DFT results

Q: What does PBE0-D3(BJ)//ωB97X-D3(BJ) give for the loss of H⁻ from AsH2(CF3) on gas-phase electron attachment to leave neutral AsH(CF3) (remark: not checked against measurements)?
A: The minimum energy thermochemically required for the reaction at 0 K is 2.46 eV.

Q: What does DLPNO-CCSD(T)/CBS//B3LYP-D4 plus ωB97M-V/SMD solvation with no outer waters give for the aqueous-phase ligand exchange [Pt(H2O)4]²⁺ + C2H2N3⁻ → [Pt(C2H3N3)(OH)(H2O)2]⁺ + H2O (ligand, in any protonation state: 1,2,4-triazole) (remark: the same calculation in ωB97M-V/SMD missed its lab check; the method's mean absolute error on like measurements is 9.5 log units)?
A: The log10 K_assoc at T = 25 °C is 28.8.

Q: What does r2SCAN+rVV10 with PBEsol's Born charges and ε∞ give for (La, F) co-doped rutile TiO2 with 1 La replacing Ti and 1 F replacing O in 8 formula units (lowest-energy ordering found, stress-free lattice, symmetry P1, ideal rutile axes chosen so that a ≤ b, single domain, mechanically clamped response at 0 K) (remark: this method missed its lab check; the rutile cell is partly reconstructed; the cell is polar, so this may be a frozen ferroelectric's response; undoped rutile TiO2 comes out much too soft)?
A: The ΔD/(ε_0 ΔE) along c between E = ±1 MV/cm is 51.8, the polarization change ΔP from 0 to 1 MV/cm along the stiffer of the ±c directions is 4.41 μC/cm², the stored energy density at 1 MV/cm along c (stiffer field polarity) is 2.19 J/cm³, the ΔP_c at 1 MV/cm (E ∥ c, softer sense) is 4.60 μC/cm² and the stored energy density W at E = 1 MV/cm (E ∥ c, softer sense) is 2.30 J/cm³.

Q: What does ωB97X-D3(BJ) give for the gas-phase protolysis IrF6 + HCl → IrClF5 + HF?
A: The transition-state entropy at 298 K and 1 bar (relative to the separated reactants, quartet path, step 2 of 2) is -97.0 J/(mol K) and the zero-point contribution to the transition-state enthalpy (relative to the separated reactants, quartet path, step 2 of 2) is 6.5 kJ/mol.

Task: estimate the transition-state theory with Eckart tunneling on PBE0-D3(BJ)//ωB97X-D3(BJ) result for the gas-phase reaction Mo(cyclo[CH2CHCHCHCHCHCH])(CO)2 + Si(NH2)4 → MoH(cyclo[CH2CHCHCHCHCHCH])(NHSi(NH2)3)(CO)2 (second reactant: a molecular model of an amino group; surface modeled: silicon nitride) (remark: not checked against measurements).
Answer: log10 rate constant (cm3 molecule-1 s-1, 100 °C, high-P limit) -17.6, log10 rate constant (cm3 molecule-1 s-1, 200 °C, high-P limit) -17.2, log10 rate constant (cm3 molecule-1 s-1, 300 °C, high-P limit) -16.8 and log10 rate constant (cm3 molecule-1 s-1, 400 °C, high-P limit) -16.6

Task: estimate the r²SCAN result for tin-doped R3m InGaZnO4 with a dopant concentration of 3.1×10²¹ cm⁻³ (25% of the indium sites) (crystal with Ga and Zn in separate layers, periodic array of neutral dopants, at the undoped r2SCAN lattice, site symmetry 3m) (remark: not checked against measurements).
Answer: ⟨d_NN⟩ around Sn 2.116 Å, shortest nearest-neighbour bond length at the tin atom 2.114 Å, maximum nearest-neighbour distance of Sn 2.119 Å, Sn off-centering distance 0.01 Å and mean radius R_1 of the replaced atom's first coordination shell in the dopant-free host 2.188 Å

Q: What does r2SCAN+rVV10 give for charge-compensated Sc-doped tetragonal Hf0.5Zr0.5O2 (P42/nmc) with Sc on 6.25% of cation sites and vacancies on 1.56% of O sites (coherent with the (111) plane of the polar phase at +3% biaxial strain, in its own most stable orientation, one SQS supercell (Hf15Zr15Sc2O63)) (remark: the tetragonal cell is distorted, and is tetragonal only on average)?
A: The calculated density is 7.831 g/cm3 and the effective infrared-active mode frequency is 265 cm⁻¹.

Q: What does LAK on r2SCAN geometries give for an O atom (bonded to 1 In, 1 Ga and 1 Zn; 3.34 Å from the defect) at interstitial H (charge -1; as a hydroxyl; nearest metals In at 2.7 Å, In at 2.8 Å, In at 2.8 Å, Ga at 2.8 Å and Ga at 2.9 Å) in reduced-density amorphous InGaZnO4 (ρ = 4.75 g cm⁻³) (remark: such values missed their lab check; a learned potential made the glass; it may ionize in a larger cell; metals trap two of the electrons, and in HSE06 such forms are almost never as stable as charge +1; includes a lasting rearrangement of the glass)?
A: The C_Q (e²qQ/h) of ¹⁷O is 2.78 MHz.

Q: What does rev-vdW-DF2 give for Mo((CH3)3CN)2(N(CH3)2)2 adsorbed on Mo(110) precovered with 1.1 (CH3)3CN per nm² (1.75 nm² cell) (remark: an adsorbed state may be short-lived)?
A: The net charge of the adsorbed species by Bader analysis is -1.61 e, the ΔWF on adsorption is -0.89 eV and the maximum harmonic vibrational wavenumber of the adsorbate is 3064 cm⁻¹.

Q: What does LAK on r2SCAN geometries give for an O atom (neighbours Zn at 1.89 Å (which has 4 O), Zn at 1.96 Å (4 O), In at 2.19 Å (6 O), In at 2.39 Å (6 O); 2.31 Å from the defect) with the most spin in its sphere at interstitial H (charge 0; as H on metal; nearest metals Zn at 1.8 Å, In at 2.0 Å, Zn at 3.1 Å, In at 3.1 Å and Zn at 3.1 Å) in a-InGaZnO (In:Ga:Zn = 4:2:3) (remark: a learned potential made the glass; the structure isn't a minimum in HSE06; this form is never the stable one in HSE06)?
A: The spin-up minus spin-down s-electron count in the atomic PAW sphere is 0.005 electrons and the α minus β p-electron population in the atom's PAW sphere is 0.217 electrons.

Q: What does PBEsol on rescaled r2SCAN geometries give for a self-supporting film (orientation (112), thickness 0.67 nm) of tantalum arsenide TaAs (I41md) (6 atomic layers thick, inequivalent surfaces, Ta termination on top, current in the [11-1] direction at 300 K) (remark: not checked against measurements; functionals differ widely on its moments; very sensitive to the Fermi level)?
A: The G_ball/W is 2.02 G₀/nm, the Sharvin conductance per unit area is 0.233 ×10¹⁵ S/m², the conductance per unit cross section relative to bulk in the ballistic limit is 9.35 and the bulk-normalized conductivity (CRTA, same τ as bulk) is 4.84.

Task: estimate the r2SCAN on r2SCAN+rVV10 geometries result for a surface Ti atom (bonded to 8 Si, and to O of the adsorbate; level with the adsorbate-free surface's top heavy atom) beside intact adsorbed H2O on bare C54-TiSi2(001) (coverage 0.64 per nm²) (remark: the thin slab distorts; the surface is metastable, as it has a lower form).
Answer: ground-state partial charge on Ti from Bader analysis 1.32 e and net Bader charge of the core-ionized titanium atom, core-hole charge included 0.92 e

Q: What does r2SCAN+rVV10 give for a C atom (in C9H24HfN3O3; bonded to 2 H, N and C; one of 2 alike) of the adsorbed product of the step O-Hf(NEtMe)3* + O3 → O-Hf(NEtMe)2(NMeCHMe-OOOH)* (earlier: Hf(NEtMe)4 binds at O-H and loses NEtMe as HNEtMe) on surface-hydroxylated m-HfO2(-111) (2.3 OH_t and 2.3 OH_br per nm²) (coverage = 0.76/nm2) (remark: the product may have lower forms)?
A: The d(C–H) is 1.10 Å, the d(C–N) is 1.46 Å, the d(C–C) is 1.53 Å and the height above the topmost non-hydrogen atom of the adsorbate-free surface is 3.1 Å.

Task: estimate the RPBE result for Al_3/(2×2)-O/Ru(0001) (θ_O = 0.25 ML, O at hcp sites) (lowest-energy structure found, unreacted with the surface) (remark: the same calculation in r2SCAN+rVV10 missed its lab check; rests on an intact structure that is metastable against reacting with the surface).
Answer: energy released per atom when isolated adatoms aggregate into the cluster (positive if exothermic) 0.10 eV, adatom detachment energy (one atom, final state an isolated adatom) 0.30 eV, formation energy per atom with respect to bulk metal -0.28 eV and cluster binding energy per atom with respect to atoms in vacuum (> 0 if bound) 3.44 eV

Task: estimate the HISS result for a Ga vacancy near the interface of Al2O3 on GaN(0001) (1.6 Å into the GaN from interface 2, the N face, (000-1), of GaN against Al2O3, at a site bonded to 4 N, Fermi level at the VBM of GaN, against α-Ga) (remark: one site in one model; the defect moves or rebonds away from this site; a hybrid's energy for a metal is a doubtful reference; not checked against measurements).
Answer: formation energy (q = +3) 2.86 eV, formation energy (q = +2) 4.16 eV and formation energy (q = +1) 6.56 eV

Q: What does PBEsol give for Zn and Si co-doped wurtzite AlN (16.7% and 16.7% of cation sites, respectively) (single-domain (0001) epitaxial film, -3% biaxial strain, alloy modeled by one Al32Zn8Si8N48 SQS) (remark: the same calculation in r2SCAN+rVV10 missed its lab check)?
A: The effective piezoelectric coefficient d33,f of a clamped film along the film normal is 1.83 pm/V.

Task: estimate the ωB97M-V without VV10//ωB97X-D3(BJ) result for gaseous NbO(NH2) (name: amidooxoniobium) (remark: not checked against measurements).
Answer: α_iso (static, electronic) 11.7 Å³

Q: What does PBE0-D3(BJ)/SMD//B3LYP-D4 give for the aqueous cleavage of the Si-N bond of Si(OH)3-NHSiH3 (a cluster model of silicon nitride) by water (helped by acetic acid) (associative attack at 1 molar etchant, with 3 more water molecules included explicitly) (remark: this method missed its lab check)?
A: The free energy of the pre-reaction complex with respect to the isolated reactants at 25 °C is 5.6 kJ/mol, the first transition-state free energy referenced to the reactants at infinite separation (silicon–oxygen bond formation, 25 °C) is 46.6 kJ/mol, the G(first intermediate, adduct) − G(separated reactants) at 25 °C is 24.9 kJ/mol, the ΔG(IM2) relative to isolated reactants (adduct, T = 25 °C) is 22.1 kJ/mol, the ΔG(TS3, Si–N cleavage) vs. separated reactants at 25 °C is 27.3 kJ/mol and the ΔG of the product complex vs. separated reactants (25 °C) is -32.2 kJ/mol.

Q: What does r²SCAN give for fcc Ir Σ3(112)[1-10] symmetrical tilt grain boundary with S solute (areal solute density 1/0.72 nm⁻²) (remark: only its sign was checked against measurements)?
A: The change in ideal work of separation per segregant atom, Rice-Wang thermodynamic model, segregant remaining at its as-fractured site (negative if embrittling) is -2.54 eV and the work of separation with solute minus that without, per area (solute not moved to another surface site after cleavage) is -0.56 J/m2.

Q: What does r2SCAN ΔSCF give for a Hf atom (bonded to 5 O at 2.05 to 2.20 Å and 1 W at 2.83 Å; 2.6 Å into the amorphous HfO2 from the electrode's outer plane) in a stack of a-HfO2 with W(110) top and bottom electrodes (remark: atoms' shifts narrowly missed their lab check; one small model of the interface; the stack has a lower, rebuilt form; a final state screened by an electron from the metal, up to 1 eV under the poorly screened one; the oxide's binding energies are probably too high)?
A: The Fermi-referenced Hf 4f binding energy of the solid minus the vacuum-referenced value for HfF4 gas is -9.48 eV.

Q: What does r²SCAN give for Ti-doped Σ11 (332)[1-10] symmetric tilt grain boundary in fcc Cu (most open Cu substitutional site, solute coverage 1/1.20 nm⁻²) (remark: this method missed its lab check)?
A: The energy change on moving the solute from a substitutional site in bulk Cu to the segregation site is -0.31 eV.

Q: What does PBE0-D3(BJ) give for the gas-phase reaction Ba(NEtMe)2 → Ba(NEtMe) + NEtMe (remark: not checked against measurements)?
A: The bond-breaking enthalpy at 298 K is 250.1 kJ/mol and the molar reaction entropy Δ_rS_m at 298 K and 1 bar is 182 J/(mol K).

Task: estimate the ωB97M-V/SMD//B3LYP-D4 with no outer waters result for the aqueous half-reaction [MoCl2(OH)3(H2O)]⁻ + H⁺ + e⁻ ⇌ [MoCl2(OH)2(H2O)2]⁻ (remark: this method missed its lab check; the method's mean absolute error on like measurements is 0.49 V).
Answer: E⁰ vs. standard hydrogen electrode -0.28 V

Q: What does r²SCAN give for an O atom (bonded to 3 In and 1 Zn; 3.20 Å from the defect) at an O vacancy (charge +2; the missing O was bonded to 2 In and 1 Zn; nearest metals Zn at 2.2 Å, In at 2.3 Å, In at 2.7 Å, Zn at 3.2 Å and In at 3.3 Å) in a-InGaZnO (In:Ga:Zn = 5:1:3) (remark: such values missed their lab check; a learned potential made the glass)?
A: The C_Q (e²qQ/h) of ¹⁷O is 2.33 MHz and the asymmetry parameter η of the electric field gradient tensor is 0.35.